We ran HSE06 hybrid DFT on a Sc_Hf-Al_Hf pair in monoclinic HfO2 [P2_1/c] (charge -1, spin 1/2, about C1 symmetry, nucleus: Hf with 7 O at 2.03 to 2.29 Å, 2.12 Å from the atom with the most spin) (remark: this charge is never the stable one) and found that its Voronoi atomic spin population ρ is -0.017 electrons, its Ns↑ − Ns↓ in the atom's PAW sphere is -0.001 electrons, its PAW-sphere p spin population of the atom is -0.001 electrons and its integrated d spin density inside the atomic PAW sphere is -0.017 electrons.
We ran r2SCAN on HSE06 geometries on Mg on Ga's site next to Zn on Ga's site in zinc-blende GaP [F-43m] (charge -1, spin 1/2, about Cs symmetry, nucleus: P with 4 Ga at 2.35 to 2.37 Å, 3.73 Å from the atom with the most spin, mean of 2 alike) (remark: probably depends on the cell's size) and found that its Voronoi atomic spin population ρ is 0.028 electrons.
When a Ga_As-B_Ga pair in zinc-blende GaAs [F-43m] (charge -1, spin 1/2, about Cs symmetry, nucleus: Ga with 1 B at 2.12 Å and 3 Ga at 2.43 to 2.54 Å, part of the defect and with the most spin) is calculated with HSE06 hybrid DFT, the Voronoi atomic spin population ρ is 0.221 electrons, the Ns↑ − Ns↓ in the atom's PAW sphere is 0.002 electrons, the PAW-sphere p spin population of the atom is 0.176 electrons and the integrated d spin density inside the atomic PAW sphere is 0.015 electrons.
We ran HSE06 hybrid DFT on a Zn_Al-F_O pair in sapphire (Al2O3) (charge -1, spin 1/2, about C1 symmetry, nucleus: Al with 5 O at 1.83 to 2.00 Å, 3.27 Å from the atom with the most spin) (remark: this charge is never the stable one) and found that its Voronoi atomic spin population ρ is 0.180 electrons, its Ns↑ − Ns↓ in the atom's PAW sphere is 0.042 electrons, its PAW-sphere p spin population of the atom is 0.038 electrons and its integrated d spin density inside the atomic PAW sphere is 0.012 electrons.
When F on N's site next to Fe on Ga's site in wurtzite GaN [P63mc] (charge +2, spin 5/2, about Cs symmetry, nucleus: Fe with 3 N at 1.91 to 1.92 Å and 1 F at 2.10 Å, part of the defect and with the most spin) is calculated with HSE06 hybrid DFT, the Voronoi atomic spin population ρ is 4.139 electrons, the Ns↑ − Ns↓ in the atom's PAW sphere is 0.032 electrons, the PAW-sphere p spin population of the atom is 0.085 electrons and the integrated d spin density inside the atomic PAW sphere is 3.929 electrons.
When Cd_Si in β-Si3N4 [P6_3/m] (charge -1, spin 1/2, about Cs symmetry, nucleus: Si with 4 N at 1.72 to 1.73 Å, 1.73 Å from the atom with the most spin, the lower in isotropic coupling's size of 2 such) is calculated with DD-PBE0 on HSE06 geometries, the Voronoi atomic spin population ρ is 0.008 electrons.
We ran DD-PBE0 on HSE06 geometries on a v_Si-C_Si pair in 3C-SiC (3C polytype, charge -1, spin 3/2, about Cs symmetry, nucleus: Si with 4 C at 1.87 to 1.91 Å, 1.89 Å from the atom with the most spin, mean of 2 alike) and found that its Voronoi atomic spin population ρ is 0.009 electrons.
When a P_Si-B_Si pair in HfSiO4 [I4_1/amd] (charge +1, spin 1/2, about Cs symmetry, nucleus: Si with 4 O at 1.62 to 1.63 Å, 3.22 Å from the atom with the most spin) is calculated with r2SCAN on HSE06 geometries, the Voronoi atomic spin population ρ is -0.001 electrons.
When a Si_Hf-Si_Hf pair in ordered Hf0.5Zr0.5O2 [Pc] (polar orthorhombic phase, Hf and Zr in alternate (001) planes, charge -1, spin 1/2, about C1 symmetry, nucleus: Zr with 8 O at 2.15 to 2.62 Å, with the most spin) is calculated with DD-PBE0 on HSE06 geometries (remark: this charge is never the stable one), the Voronoi atomic spin population ρ is 0.609 electrons.
When a v_Ge-C_Ge pair in diamond-cubic Ge [Fd-3m] (at the measured lattice, charge -2, spin 1, about Cs symmetry, nucleus: C with 3 Ge at 1.99 to 2.00 Å, part of the defect and with the most spin) is calculated with r2SCAN on HSE06 geometries, the Voronoi atomic spin population ρ is 0.578 electrons.
We ran DD-PBE0 on HSE06 geometries on Bi on Si's site next to Pt on Si's site in diamond cubic Si [Fd-3m] (charge 0, spin 1/2, about Cs symmetry, nucleus: Si with 3 Si at 2.34 Å and 1 Bi at 2.62 Å, 4.34 Å from the atom with the most spin, mean of 2 alike) (remark: the ground state is unsure) and found that its Voronoi atomic spin population ρ is 0.041 electrons.
When a v_O-Y_La pair in hexagonal La2O3 [P-3m1] (charge +1, spin 1/2, on the O site with 6 La at a mean 2.73 Å, about Cs symmetry, nucleus: La with 6 O at 2.30 to 2.72 Å, with the most spin, mean of 2 alike) is calculated with DD-PBE0 on HSE06 geometries, the Voronoi atomic spin population ρ is 0.126 electrons.
We ran r2SCAN on HSE06 geometries on a Ca_Al-Ca_Al pair in w-AlN (charge -1, spin 1/2, about Cs symmetry, nucleus: Al with 4 N at 1.87 to 1.90 Å, 4.5 Å from the atom with the most spin, mean of 2 alike) and found that its Voronoi atomic spin population ρ is 0.004 electrons.
We ran DD-PBE0 on HSE06 geometries on Re_Si in α-quartz SiO2 (charge +2, spin 1/2, about C2 symmetry, nucleus: Si with 4 O at 1.58 to 1.72 Å, 3.27 Å from the atom with the most spin, mean of 2 alike) and found that its Voronoi atomic spin population ρ is 0.004 electrons.
When Ru on Zr's site in monoclinic ZrO2 [P21/c] (charge +2, spin 1, about C1 symmetry, nucleus: Zr with 7 O at 2.04 to 2.27 Å, 3.45 Å from the atom with the most spin) is calculated with PBEsol on HSE06 geometries (remark: the ground state is unsure), the Voronoi atomic spin population ρ is 0.004 electrons.
We ran PBEsol on HSE06 geometries on a Hf_Y-F_O pair in cubic Y2O3 [Ia-3] (charge -2, spin 1, on the Y site with 6 O at a mean 2.28 Å, about C1 symmetry, nucleus: F with 4 Y at 2.28 to 2.43 Å and 3 O at 2.56 to 2.61 Å, part of the defect, 4.16 Å from the atom with the most spin) and found that its Voronoi atomic spin population ρ is 0.022 electrons.